First-principles data

When an O atom (bonded to 1 In and 3 Zn; 2.95 Å from the defect) at an O vacancy (charge +2; the missing O was bonded to 2 In and 2 Zn; nearest metals Zn at 2.1 Å, In at 2.1 Å, In at 2.5 Å, Zn at 2.7 Å and Zn at 3.3 Å) in amorphous In-Ga-Zn-O (In:Ga:Zn = 1:1:2) is calculated with HSE06 on r²SCAN geometries (remark: such values missed their lab check; a learned potential made the glass), the C_Q(¹⁷O) is -3.65 MHz.
We ran RPBE//r²SCAN+rVV10 on the reaction Ge2H6(g) → GeH3* + GeH3* (dissociative adsorption) at two bonded surface atoms (bare Ge and bare Ge) on otherwise H-terminated Ge(110) (1.36 nm² cell) (remark: r2SCAN+rVV10 missed its lab check on barriers; other bonds change too; the product isn't quite the equation's) and found that its barrier for the reverse reaction is 0.56 eV.
When the reaction SiH2CH3* → SiH2* + CH3* (decomposition of an adsorbed fragment; the group's CH3 moves to a surface Si atom that is bonded to its site, and its Si atom bonds to a surface Si atom that is bonded to its site) at neighbouring atoms of two dimers in one row (Si-SiH2CH3 and Si-H) on otherwise adsorbate-free Si(001)-(2×1) (2.36 nm² cell) is calculated with rev-vdW-DF2//r²SCAN+rVV10 (remark: not checked against measurements; a bare dimer is flat rather than buckled in some state), the reaction energy, E(products) − E(reactants) is -0.12 eV and the reaction energy to the product, at the best site found is -0.69 eV.
We ran harmonic transition-state theory on optB88-vdW//rev-vdW-DF2 on the reaction CH2CHCCH2* + O* → CH2CCHCH* + OH* on Rh(111) (remark: the same calculation in rev-vdW-DF2 missed its lab check on barriers) and found that its lg(k$_f$/s⁻¹) at 200 °C, site-normalised, unit coverages is -1.9, its lg(k$_f$/s⁻¹) at 300 °C, site-normalised, unit coverages is 0.7, its lg(k$_f$/s⁻¹) at 400 °C, site-normalised, unit coverages is 2.6 and its base-10 logarithm of the per-site reverse rate constant in s⁻¹ at 300 °C and unit coverages is 2.5.
When the step in which surface-bound Al(CH$_3$CH(CH$_2$)CH$_3$)3 and NiCl$_2$ react to leave Al(CH$_3$CH(CH$_2$)CH$_3$)3Cl and NiCl bound to the (110) face of NiAl terminated by aluminum and nickel is calculated with rev-vdW-DF2 (remark: this method puts whole depositions too far uphill), the reaction energy relative to isolated adsorbed species, without coadsorbate interactions is 0.20 eV.
When one Ti atom on free-standing monolayer 1T-PtS2 with two S vacancies, one in each face and as close as they can be is calculated with HSE06+rVV10 on r²SCAN+rVV10 geometries (remark: the same calculation in r2SCAN+rVV10 missed its lab check; may not be converged; the empty opening is metastable), the relative energy of the permeation transition state (reference: isolated atom) is -5.55 eV.
When gaseous Ti(C5Me5)⁺ (triplet, cation of: (pentamethylcyclopentadienyl)titanium) is calculated with ωB97X-D3(BJ), the Hirshfeld charge of the titanium atom is 0.73 e, the Hirshfeld charge on the pentamethylcyclopentadienyl ligand is 0.27 e, the unpaired spin population on titanium from Hirshfeld analysis is 1.87 and the Hirshfeld spin population on the pentamethylcyclopentadienyl ligand is 0.13.
We ran r²SCAN+rVV10 on the band of the symmetric Mo-O stretch of O bonded to Mo and Ru (one mode per cell) at the reacting site after the step MoO2Cl2 → MoO2Cl* + Cl* on Ru(0001) with no preadsorbed species (1.0 nm² cell) (remark: such values missed their lab check in r2SCAN+rVV10; the product may have lower forms) and found that its ω$_{harm}$ is 788 1/cm.
We ran ωB97X-D3(BJ) on the pre-reaction complex of the gas-phase ligand exchange Al(CH$_3$)$_2$Cl + Al(C$_2$H$_5$)$_3$ → Al(C$_2$H$_5$)(CH$_3$)$_2$ + Al(C$_2$H$_5$)$_2$Cl (singlet) and found that its interatomic distance R(Al-Cl) for the bond cleaved during the reaction is 2.13 angstrom, its bond order (Mayer) of the Al–Cl bond broken on going from reactants to products is 1.12, its interatomic distance R(Al-C) for the bond cleaved during the reaction is 2.16 angstrom, its bond order (Mayer) of the Al–C bond broken on going from reactants to products is 0.55, its Al-C bond distance (bond that forms during the reaction) is 2.10 angstrom and its Mayer bond order of the Al–C bond formed in the reaction is 0.58.
When SrTiO$_3$ (perovskite, 8 f.u. cell, 4 Ca in place of Sr) (one quasi-random cell, (001) film clamped to the lattice of LaNiO3, space group Pm) is calculated with r²SCAN+rVV10 (remark: not checked against measurements; for one orientation of the dopants), the calculated E$_g$ is 2.6 eV.
We ran DLPNO-CCSD(T)/CBS//B3LYP-D4 plus ωB97M-V/SMD solvation on B–F cleavage of [B(OH)F$_2$-F]⁻(aq) by OH⁻(aq) (3 further explicit waters, etchant at 1 mol/L, an alternative to the lowest path found, direct path with no adduct) (remark: this method missed its lab check; continuum solvation is poor at so high a charge) and found that its Δ‡G at 25 °C (greatest increase from the reactants or any preceding local minimum) is 138.4 kJ/mol.
When the reaction TiCl$_4$(AsH$_3$)(g) + e⁻ → TiCl$_3$(AsH$_3$)(g) + Cl⁻(g) is calculated with B2GP-PLYP-D3(BJ)//ωB97X-D3(BJ) (remark: not checked against measurements), the reaction threshold energy from thermochemistry at 0 K is 0.01 eV.